First-principles data

crystal, case, theory, remark, result
clean amorphous InGaZnO4, "Ga atom (bonded to 3 Cl, and to 2 O of the surface) of intact adsorbed GaCl3, areal coverage of 0.86 per square nanometer", HSE06 ΔSCF on r2SCAN+rVV10 geometries, "its lab check passed, but had no case like this; one small patch, and a learned potential made the glass; partly dissociated, with a bond stretched by over 18%", Ga 2p3/2 CLS relative to the substrate component 1.02 eV
"methylated a-SiO2 representing SiOCH, with surface densities of 2.8 nm⁻² for Si-CH3 and 1.4 nm⁻² for OH", "reaction O-H* + RuCpEt(CO)2 → O-RuEt(CO)2* + CpH (RuCpEt(CO)2 = dicarbonyl(cyclopentadienyl)(ethyl)ruthenium) at a full inhibitor layer of bis(dimethylamino)dimethylsilane (bound by SiMe2(NMe2)2 + H* → SiC4H12N* + C2H7N; 0.7 per nm²), 1.45 nm² of surface per supercell", r2SCAN+rVV10, one patch of a glass that a learned potential made; the slab may have a lower form, "H–C distance of the forming or breaking bond in the activated complex 1.30 Å; Ru–O distance of the forming or breaking bond in the activated complex 2.12 Å; O–H distance of the forming or breaking bond in the activated complex 1.33 Å; reacting Ru-C distance at the transition state, shortest of 5 2.46 Å; longest reacting Ru–C bond distance in the transition-state structure, of 5 3.23 Å"